{"formula": "NASICON-type MnTi4(PO4)6", "xc": "r²SCAN+U", "highest mode slope [cm-1/GPa]": 5.0, "highest mode Gruneisen parameter": 0.45, "least Gruneisen parameter of modes from 50 cm-1": -8.4, "bulk modulus [GPa]": 113}
{"formula": "triclinic Mg4ZrN4", "sg": "P-1", "case": "valence-band holes", "xc": "r²SCAN + SOC", "Seebeck coefficient at 900 K (doping 1e+18 per cm³) [μV/K]": 793, "Seebeck coefficient at 900 K (doping 1e+19 per cm³) [μV/K]": 595, "Seebeck coefficient at 900 K (doping 1e+20 per cm³) [μV/K]": 397, "Seebeck coefficient at 900 K (doping 1e+21 per cm³) [μV/K]": 201}
{"formula": "monoclinic potassium lithium yttrium fluoride (KLiYF5)", "sg": "P21/c", "xc": "r²SCAN", "highest mode slope [cm-1/GPa]": 2.0, "highest mode Gruneisen parameter": 0.19, "least Gruneisen parameter of modes from 50 cm-1": -0.1, "bulk modulus [GPa]": 54}
{"formula": "orthorhombic plumbous oxide (PbO)", "sg": "Pmn21", "case": "at 300 K", "xc": "r²SCAN+rVV10", "lattice thermal conductivity within one 100 nm grain (a) [W/(m K)]": 5.3, "lattice thermal conductivity within one 100 nm grain (b) [W/(m K)]": 0.74, "lattice thermal conductivity within one 100 nm grain (c) [W/(m K)]": 3.8}